According to r²SCAN+D3(BJ), intermetallic ScPd₂Ag in P4/mmm (remark: doubtful: the average over energy may be far from the value at the Fermi level itself, and can even change the other way) has an average DOS within approximately ±0.4 eV of the Fermi level of 0.457 states/eV per atom.
At the r2SCAN level, a neutral Mg vacancy (12-fold site) in intermetallic Mg₃Sc₄Cu in P4/mmm (32 atoms/cell) shows an average DOS within approximately ±0.4 eV of the Fermi level of 0.992 states/eV per atom.
At the vdW-DF2 level, Al₃Y₉SO₂ in P3̄m1 shows an average DOS within approximately ±0.4 eV of the Fermi level of 0.710 states/eV per atom and an Y₃AlO–Y₃AlS mixing energy (Pm3̄m endmembers as reference) of 6.604 meV atom⁻¹.
At the r2SCAN level, a neutral Pd vacancy in intermetallic Sc₃Pd₂In₃ in P6̄2m (24 atoms/cell) shows an average DOS within approximately ±0.4 eV of the Fermi level of 0.599 states/eV per atom.
According to PBEsol, Fe at the Ru position in ruthenium boride (Ru₂B₃) in P6₃/mmc (1/16 substitution) has an average DOS within approximately ±0.4 eV of the Fermi level of 0.233 states/eV per atom.
At the PBEsol level, P substituting for C (next to 3 Mo and 3 Ti) in TiMo3C2N2 in P3m1 (1 in 8) shows an average DOS within approximately ±0.4 eV of the Fermi level of 0.441 states/eV per atom, a spin polarization ratio near the Fermi energy of -2.81 %, a total magnetic moment per cell of 0.834 Bohr magnetons and a maximum site-projected spin moment of 0.114 Bohr magnetons.
According to LDA, the neutral Li interstitial in platinum indium fluoride (PtInF₆) in P1̄ (32 atoms/cell) has an average DOS within approximately ±0.4 eV of the Fermi level of 0.337 states/eV per atom.
According to rev-vdW-DF2, a neutral native Sn interstitial in titanium tin platinum selenide (TiSnPt₂Se₈) in C2/m (24 atoms/cell) has an average DOS within approximately ±0.4 eV of the Fermi level of 0.294 states/eV per atom.
At the rev-vdW-DF2 level, titanium triselenide in P2₁/m shows an average DOS within approximately ±0.4 eV of the Fermi level of 0.257 states/eV per atom.
According to HSE06, Pd5Sn in R32 has an average DOS within approximately ±0.4 eV of the Fermi level of 0.435 states/eV per atom.
According to r²SCAN+rVV10, a neutral Se vacancy (site 4 of 6) in Pt₄SSe₆Te in Cm (24 atoms/cell) has an average DOS within approximately ±0.4 eV of the Fermi level of 0.272 states/eV per atom.
At the optB88-vdW level, a neutral Sr vacancy in intermetallic Sr₂In₃ in Fdd2 (30 atoms/cell) shows an average DOS within approximately ±0.4 eV of the Fermi level of 0.630 states/eV per atom.
According to LDA, Bi at the Te position (next to 3 Ag and 1 Te) in Ag₂Te₂S in P1̄ (1/12 substitution) has an average DOS within approximately ±0.4 eV of the Fermi level of 0.385 states/eV per atom.
At the r2SCAN level, Pb at the In position in intermetallic MgSc₂In in Cmcm (1/12 substitution) shows an average DOS within approximately ±0.4 eV of the Fermi level of 0.722 states/eV per atom.
At the HSE06 level, the neutral C interstitial in intermetallic Ti₃Pd₂Al₂ in R3̄m (28 atoms/cell) shows an average DOS within approximately ±0.4 eV of the Fermi level of 0.333 states/eV per atom, a spin polarization ratio near the Fermi energy of 30.47 %, a total magnetic moment per cell of 15.27 Bohr magnetons and a maximum site-projected spin moment of 1.238 Bohr magnetons.
According to SOGGA, Al at the Ni position (site 1 of 2) in intermetallic TiNi₂ in P6₃/mmc (1/24 substitution) has an average DOS within approximately ±0.4 eV of the Fermi level of 1.297 states/eV per atom.
At the r2SCAN level, intermetallic ZrHfTa₃Co in I4/mmm shows an average DOS within approximately ±0.4 eV of the Fermi level of 1.088 states/eV per atom and a ZrHf₄Co–ZrTa₄Co mixing energy (P4/mmm endmembers as reference) of 7.069 meV atom⁻¹.
According to LDA, Ca4PdAu2Ag in R-3m has an average DOS within approximately ±0.4 eV of the Fermi level of 0.546 states/eV per atom.
At the r²SCAN+D3(BJ) level, AlGa₇N₅P₃ in P3m1 shows an average DOS within approximately ±0.4 eV of the Fermi level of 0.040 states/eV per atom.
According to PBEsol, As at the Au position in A15 AuTa₃ (1/8 substitution) has an average DOS within approximately ±0.4 eV of the Fermi level of 1.034 states/eV per atom.
According to optB86b-vdW, a neutral Fe-on-Ga antisite in intermetallic Fe₂NiGa in F4̄3m (32 atoms/cell) has an average DOS within approximately ±0.4 eV of the Fermi level of 0.747 states/eV per atom, a spin polarization ratio near the Fermi energy of -30.39 %, a total magnetic moment per cell of 41.28 Bohr magnetons and a maximum site-projected spin moment of 2.675 Bohr magnetons.
According to BEEF-vdW, Cd substituting for Zn in SrIrZnO5 in C2/c (1 in 4) has an average DOS within approximately ±0.4 eV of the Fermi level of 0.456 states/eV per atom, a spin polarization ratio near the Fermi energy of -0.89 %, a total magnetic moment per cell of 9.407 Bohr magnetons and a maximum site-projected spin moment of 1.199 Bohr magnetons.
At the LDA level, Sb at the Se position (next to 1 Mo and 2 Ti) in a sheet of titanium zirconium molybdenum selenide (Ti₂ZrMoSe₈) (1/16 substitution) shows an average DOS within approximately ±0.4 eV of the Fermi level of 0.492 states/eV per atom, a total magnetic moment per cell of 0.000 Bohr magnetons and a maximum site-projected spin moment of 0.000 Bohr magnetons.
At the r2SCAN level, a neutral In vacancy in intermetallic Ni₄CuIn in F4̄3m (24 atoms/cell) (remark: not the ground state; doubtful) shows an average DOS within approximately ±0.4 eV of the Fermi level of 0.985 states/eV per atom.
At the r²SCAN+SOC level, Ag at the Sc position in discandium carbide in P3̄m1 (5.56% Ag-doped) shows an average DOS within approximately ±0.4 eV of the Fermi level of 0.635 states/eV per atom.
According to PBEsol, Mo at the vanadium position in L12 Co₃V (1/8 substitution) has an average DOS within approximately ±0.4 eV of the Fermi level of 0.977 states/eV per atom.
According to HSE06, Ge at the C position in Zr₈C₃N₄O in R3̄m (1/6 substitution) has an average DOS within approximately ±0.4 eV of the Fermi level of 0.235 states/eV per atom.
At the HSE06 level, a neutral Fe-on-Pt antisite (next to 4 Fe, 4 Ni and 4 Pt) in Fe2Pt3Ni3 in I4122 (32-atom cell) shows an average DOS within approximately ±0.4 eV of the Fermi level of 0.250 states/eV per atom, a spin polarization ratio near the Fermi energy of -31.82 %, a total magnetic moment per cell of 46.38 Bohr magnetons and a maximum site-projected spin moment of 3.639 Bohr magnetons.
According to r2SCAN, Y at the Hf position in ZrHfAsP in P3̄m1 (1/8 substitution) has an average DOS within approximately ±0.4 eV of the Fermi level of 0.284 states/eV per atom.
At the PBEsol level, intermetallic Sr₂AgGa₃ in Fmmm shows an average DOS within approximately ±0.4 eV of the Fermi level of 0.591 states/eV per atom.
At the HSEsol level, Co substituting for Pt in Rh7Pt in Fm-3m (1 in 4) shows an average DOS within approximately ±0.4 eV of the Fermi level of 0.874 states/eV per atom, a spin polarization ratio near the Fermi energy of -0.75 % and a maximum site-projected spin moment of 2.397 Bohr magnetons.
At the r2SCAN level, a neutral Zn vacancy in intermetallic Ir₇Zn in Fm3̄m (32 atoms/cell) shows an average DOS within approximately ±0.4 eV of the Fermi level of 0.814 states/eV per atom.